Relaxed structures from a DFT study of these cases:
- H2O adsorbed on a full inhibitor layer of butylphosphonic acid (bound by BuPO3H2 → PC4H10O3* + ½ H2; 5.2 per nm²) on bare cubic TaN(100), distorted
- the reaction C4H10O3P* + H2O → BuPO3H2 + OH* at a full inhibitor layer of butylphosphonic acid (bound by BuPO3H2 → PC4H10O3* + ½ H2; 5.2 per nm²) on bare cubic TaN(100), distorted

They can include metastable forms and reference structures, such as a clean host or a free molecule. Learned potentials proposed many of the starting structures, and made any amorphous part.

A slab (C32H80N48O24P8Ta48), relaxed in r2SCAN+rVV10 with the first 32 atoms held:
240
Lattice="12.4087 0 0 0 12.4087 0 0 0 30" pbc="T T F"
N 0 0 6
N 3.102 0 6
N 6.204 0 6
N 9.306 0 6
Ta 1.551 1.551 6
Ta 4.653 1.551 6
Ta 7.755 1.551 6
Ta 10.858 1.551 6
N 0 3.102 6
N 3.102 3.102 6
N 6.204 3.102 6
N 9.306 3.102 6
Ta 1.551 4.653 6
Ta 4.653 4.653 6
Ta 7.755 4.653 6
Ta 10.858 4.653 6
N 0 6.204 6
N 3.102 6.204 6
N 6.204 6.204 6
N 9.306 6.204 6
Ta 1.551 7.755 6
Ta 4.653 7.755 6
Ta 7.755 7.755 6
Ta 10.858 7.755 6
N 0 9.306 6
N 3.102 9.306 6
N 6.204 9.306 6
N 9.306 9.306 6
Ta 1.551 10.858 6
Ta 4.653 10.858 6
Ta 7.755 10.858 6
Ta 10.858 10.858 6
N 4.645 1.357 8.106
N 11.021 1.432 8.06
N 7.592 1.65 8.068
N 1.56 1.75 8.079
Ta 3.329 3.1 8.136
N 1.607 4.477 8.073
N 7.777 4.452 8.082
N 10.79 4.717 8.09
N 4.623 4.872 8.058
Ta 9.121 6.203 8.115
N 4.691 7.57 8.073
N 10.86 7.575 8.103
N 1.509 7.935 8.08
N 7.752 7.942 8.101
Ta 3.294 9.285 8.147
Ta 9.487 9.317 8.125
N 1.578 10.637 8.07
N 7.801 10.802 8.091
N 4.605 11.027 8.087
N 10.851 11.057 8.086
Ta 2.887 12.407 8.147
Ta 9.237 0.144 8.181
Ta 9.374 2.942 8.152
Ta 6.009 3.117 8.195
Ta 0.153 6.169 8.197
Ta 2.91 6.226 8.154
Ta 6.044 9.335 8.186
Ta 0.205 12.391 8.195
Ta 12.336 3.13 8.345
Ta 6.35 6.193 8.274
Ta 12.265 9.315 8.288
Ta 6.257 12.384 8.383
N 3.07 0.009 10.329
Ta 4.744 1.472 10.32
Ta 7.788 1.496 10.31
Ta 1.519 1.598 10.266
Ta 10.871 1.628 10.287
N 3.144 3.085 10.303
N 9.245 3.176 10.325
Ta 1.457 4.604 10.27
Ta 10.905 4.594 10.284
Ta 4.722 4.671 10.265
Ta 7.634 4.736 10.274
N 3.083 6.152 10.338
N 9.29 6.213 10.317
Ta 7.662 7.694 10.278
Ta 1.524 7.763 10.28
Ta 4.637 7.765 10.277
Ta 10.907 7.798 10.278
N 9.308 9.285 10.333
N 3.104 9.361 10.32
Ta 1.482 10.804 10.293
Ta 10.979 10.795 10.285
Ta 4.736 10.933 10.316
Ta 7.721 10.886 10.291
N 12.388 0.05 10.411
N 6.251 3.051 10.409
N 12.397 6.207 10.415
N 6.193 9.313 10.396
N 9.389 12.347 10.377
N 6.114 6.262 10.514
N 0.039 9.24 10.539
N 6.281 0.005 10.636
N 12.399 3.082 10.596
O 8.087 1.565 12.388
O 10.628 1.739 12.399
O 1.668 1.809 12.419
O 1.641 4.404 12.406
O 4.85 4.584 12.351
O 7.422 4.694 12.428
O 10.852 4.878 12.353
O 10.824 7.455 12.433
O 1.775 7.82 12.366
O 4.351 7.778 12.353
O 7.624 7.99 12.369
O 7.773 10.564 12.394
O 1.345 10.802 12.411
O 11.183 10.917 12.403
O 4.562 11.09 12.42
O 4.674 1.265 12.507
H 0.716 0.712 13.223
P 9.354 1.421 13.212
H 11.735 2.652 13.234
P 1.447 3.11 13.209
P 6.104 4.481 13.205
H 2.566 5.492 13.185
H 8.479 5.621 13.172
P 10.599 6.123 13.188
P 3.064 7.597 13.151
H 10.012 8.583 13.169
P 7.95 9.242 13.169
P 0.079 11.07 13.213
H 9.963 11.748 13.24
H 6.988 11.776 13.206
P 4.885 12.334 13.242
H 5.72 2.371 13.347
O 9.406 9.154 13.73
O 0.198 0.107 13.817
O 0.02 3.032 13.848
O 9.148 6.061 13.774
O 2.972 6.166 13.798
O 6.354 12.265 13.793
O 9.475 12.387 13.824
O 6.098 3.084 13.925
H 6.498 6.571 14.136
H 3.505 3.524 14.241
H 9.043 3.474 14.323
H 2.662 9.585 14.345
H 0.144 6.585 14.447
H 6.022 9.826 14.371
C 6.05 5.661 14.544
H 0.384 9.102 14.503
H 2.924 0.163 14.576
C 9.375 2.484 14.649
C 2.539 3.173 14.617
C 3.197 8.664 14.591
H 4.256 8.927 14.639
H 4.991 5.872 14.703
C 11.608 6.079 14.667
C 6.963 9.351 14.655
H 11.197 9.805 14.675
C 12.262 10.043 14.671
H 11.839 5.018 14.798
C 3.96 12.288 14.785
H 2.678 2.139 14.93
H 10.437 2.573 14.897
H 6.733 8.332 14.971
H 3.938 11.228 15.06
H 7.932 11.113 15.448
H 1.662 4.966 15.484
H 4.592 1.746 15.7
H 7.748 4.945 15.68
H 7.554 2.168 15.774
C 2.055 4.002 15.81
C 7.646 10.116 15.791
C 4.607 0.677 15.927
C 8.629 2.019 15.901
C 6.706 5.227 15.852
C 10.936 6.612 15.936
H 10.803 7.697 15.877
H 1.678 7.923 15.95
C 2.763 8.068 15.931
H 5.663 0.406 15.974
H 8.79 0.947 16.05
H 9.931 6.189 16.013
H 3.198 7.07 16.04
C 0.219 10.707 15.996
H 12.185 11.706 16.026
H 8.573 9.602 16.065
H 1.3 10.854 16.058
H 6.198 4.332 16.226
H 1.225 3.472 16.288
H 3.838 5.025 16.431
H 1.89 0.357 16.67
H 7.375 7.109 16.651
H 5.782 10.649 16.696
C 3.174 4.249 16.824
H 3.796 3.354 16.924
H 9.078 3.856 16.931
C 6.646 6.331 16.905
H 5.659 6.811 16.868
H 4.279 9.114 17.011
H 2.726 9.911 17.049
C 6.743 10.232 17.01
C 9.138 2.779 17.126
H 0.314 6.679 17.14
C 3.206 8.93 17.107
H 11.046 9.787 17.1
H 11.872 5.156 17.2
C 11.72 6.241 17.188
H 0.147 8.906 17.18
C 12.131 9.914 17.197
C 3.979 0.408 17.296
H 10.205 2.56 17.257
C 2.516 0.807 17.441
H 2.388 1.885 17.375
H 6.53 9.232 17.405
H 4.086 11.75 17.524
H 7.474 12.127 17.731
H 4.574 0.934 18.052
H 2.011 5.539 18.123
C 7.34 11.109 18.098
C 2.641 4.651 18.191
H 7.309 2.608 18.278
C 6.908 5.823 18.315
H 2.12 0.49 18.407
C 8.383 2.445 18.403
H 7.879 5.33 18.382
H 8.32 10.737 18.412
C 11.022 6.672 18.47
H 10.844 7.75 18.482
C 2.932 8.3 18.465
C 0.041 10.584 18.525
H 2.032 3.85 18.62
H 6.151 5.091 18.61
H 10.051 6.179 18.565
H 3.495 7.371 18.582
H 1.872 8.063 18.594
H 12.017 11.587 18.57
H 8.53 1.4 18.684
H 1.119 10.684 18.668
H 3.449 4.867 18.893
H 6.894 6.635 19.045
H 6.7 11.154 18.982
H 8.717 3.062 19.24
H 3.222 8.97 19.277
H 11.612 6.42 19.354
H 12.057 10.01 19.367

A slab (C28H71N48O22P7Ta48), relaxed in r2SCAN+rVV10 with the first 32 atoms held:
224
Lattice="12.4087 0 0 0 12.4087 0 0 0 30" pbc="T T F"
N 0 0 6
N 3.102 0 6
N 6.204 0 6
N 9.306 0 6
Ta 1.551 1.551 6
Ta 4.653 1.551 6
Ta 7.755 1.551 6
Ta 10.858 1.551 6
N 0 3.102 6
N 3.102 3.102 6
N 6.204 3.102 6
N 9.306 3.102 6
Ta 1.551 4.653 6
Ta 4.653 4.653 6
Ta 7.755 4.653 6
Ta 10.858 4.653 6
N 0 6.204 6
N 3.102 6.204 6
N 6.204 6.204 6
N 9.306 6.204 6
Ta 1.551 7.755 6
Ta 4.653 7.755 6
Ta 7.755 7.755 6
Ta 10.858 7.755 6
N 0 9.306 6
N 3.102 9.306 6
N 6.204 9.306 6
N 9.306 9.306 6
Ta 1.551 10.858 6
Ta 4.653 10.858 6
Ta 7.755 10.858 6
Ta 10.858 10.858 6
N 4.645 1.359 8.101
N 11.013 1.434 8.065
N 1.565 1.747 8.079
N 7.591 1.652 8.063
Ta 3.328 3.104 8.137
N 1.596 4.466 8.089
N 7.766 4.458 8.086
N 10.796 4.704 8.088
N 4.625 4.874 8.062
Ta 2.898 6.207 8.142
Ta 9.122 6.201 8.112
N 4.67 7.572 8.087
N 10.854 7.568 8.119
N 1.531 7.928 8.073
N 7.745 7.936 8.103
Ta 3.299 9.303 8.138
Ta 9.47 9.299 8.112
N 1.566 10.646 8.102
N 7.795 10.795 8.093
N 4.621 11.037 8.081
N 10.857 11.049 8.099
Ta 2.884 12.403 8.136
Ta 9.231 0.145 8.176
Ta 9.37 2.944 8.15
Ta 6.005 3.119 8.197
Ta 0.147 6.162 8.188
Ta 6.041 9.33 8.203
Ta 0.213 12.401 8.189
Ta 6.335 6.197 8.289
Ta 12.295 9.294 8.292
Ta 12.343 3.122 8.364
Ta 6.26 12.389 8.385
Ta 10.943 10.771 10.176
N 3.084 0.014 10.305
Ta 4.75 1.48 10.313
Ta 7.8 1.488 10.306
Ta 1.509 1.586 10.285
Ta 10.89 1.604 10.293
N 3.141 3.082 10.294
N 9.249 3.163 10.327
Ta 1.459 4.586 10.3
Ta 10.899 4.581 10.291
Ta 4.727 4.677 10.271
Ta 7.626 4.735 10.279
N 3.079 6.16 10.309
N 9.297 6.206 10.311
Ta 7.679 7.686 10.278
Ta 1.492 7.767 10.27
Ta 4.648 7.775 10.291
Ta 10.937 7.804 10.295
N 9.315 9.281 10.333
N 3.097 9.359 10.315
Ta 4.732 10.937 10.312
Ta 7.711 10.877 10.281
N 12.354 0.004 10.439
N 6.256 3.05 10.409
N 12.391 6.187 10.408
N 6.2 9.311 10.427
Ta 1.48 10.805 10.426
N 9.387 12.327 10.388
N 6.116 6.269 10.535
N 6.283 0.003 10.634
N 12.393 3.074 10.615
N 0.007 9.293 10.623
O 1.732 7.721 12.302
O 8.108 1.521 12.394
O 10.652 1.703 12.399
O 1.708 1.764 12.4
O 1.652 4.362 12.433
O 4.846 4.599 12.36
O 7.422 4.674 12.423
O 10.857 4.852 12.357
O 4.315 7.792 12.38
O 7.709 7.999 12.366
O 7.845 10.588 12.433
O 1.526 10.995 12.373
O 4.578 11.105 12.414
O 4.688 1.277 12.496
O 10.833 7.428 12.453
H 1.521 11.916 12.666
P 3.002 7.641 13.141
P 9.383 1.354 13.199
H 11.754 2.567 13.226
P 1.457 3.04 13.21
P 6.105 4.472 13.206
H 8.484 5.582 13.17
P 10.604 6.092 13.2
H 10.092 8.572 13.219
P 8.028 9.234 13.184
H 9.111 11.614 13.162
H 6.941 11.75 13.22
P 4.877 12.35 13.242
H 5.691 2.367 13.328
H 2.597 5.54 13.323
O 9.502 9.223 13.714
O 9.52 12.29 13.745
O 0.028 2.953 13.846
O 9.146 6.028 13.774
H 3.025 9.813 13.825
O 6.338 12.261 13.815
O 6.089 3.069 13.909
O 2.951 6.26 13.906
H 6.571 6.536 14.147
H 3.511 3.407 14.264
H 0.723 8.835 14.263
H 5.998 9.614 14.28
H 9.208 3.373 14.384
C 2.865 8.892 14.395
H 2.904 0.227 14.523
H 0.174 6.425 14.451
C 2.523 3.12 14.637
C 6.09 5.642 14.551
C 6.978 9.269 14.627
C 9.441 2.345 14.684
H 5.041 5.899 14.716
C 11.585 6.048 14.692
C 3.922 12.317 14.759
H 11.689 4.983 14.922
H 6.851 8.229 14.931
H 2.61 2.103 15.012
H 10.495 2.34 14.98
C 1.48 8.928 15.047
H 3.855 11.256 15.016
H 3.674 8.782 15.126
H 1.344 11.048 15.09
H 1.669 4.981 15.372
H 7.686 11.117 15.512
H 7.534 2.088 15.668
H 7.79 4.901 15.664
H 10.952 7.865 15.697
H 1.362 8.071 15.72
H 11.48 10.212 15.683
H 4.547 1.737 15.764
C 2.061 4.045 15.769
C 6.746 5.168 15.847
C 7.484 10.087 15.814
C 1.235 10.226 15.803
C 4.536 0.66 15.948
C 8.59 1.892 15.87
C 10.95 6.785 15.876
H 5.584 0.364 16.032
H 8.695 0.811 16.005
H 9.9 6.49 15.954
H 4.02 4.808 16.135
H 6.246 4.257 16.189
H 8.434 9.67 16.163
H 1.236 3.57 16.31
C 12.264 10.296 16.44
H 1.775 0.372 16.552
H 2.009 10.362 16.568
H 5.5 10.424 16.552
C 3.206 4.377 16.722
H 7.368 7.044 16.698
C 6.674 6.231 16.939
H 5.669 6.674 16.941
C 6.462 10.077 16.946
H 9.006 3.687 16.981
H 12.117 11.242 16.966
C 9.034 2.604 17.145
H 3.607 3.458 17.166
C 11.636 6.475 17.201
H 0.254 6.853 17.19
H 12.127 9.489 17.164
C 3.836 0.342 17.272
H 10.085 2.357 17.341
H 11.716 5.387 17.315
H 6.299 9.047 17.279
C 2.375 0.764 17.376
H 2.268 1.849 17.378
H 2.5 6.309 17.384
H 3.908 11.671 17.448
C 2.805 5.353 17.817
H 6.972 11.99 17.813
H 4.405 0.813 18.081
C 6.879 10.947 18.121
H 7.128 2.429 18.163
H 1.932 0.39 18.301
C 6.987 5.683 18.323
H 10.778 8.143 18.296
C 8.189 2.24 18.355
H 1.964 4.974 18.404
H 7.98 5.229 18.354
H 9.868 6.644 18.439
C 10.877 7.059 18.385
H 3.632 5.547 18.503
H 7.848 10.631 18.517
H 8.298 1.183 18.603
H 6.268 4.909 18.605
H 6.154 10.903 18.935
H 6.954 6.466 19.083
H 8.474 2.819 19.236
H 11.378 6.846 19.331
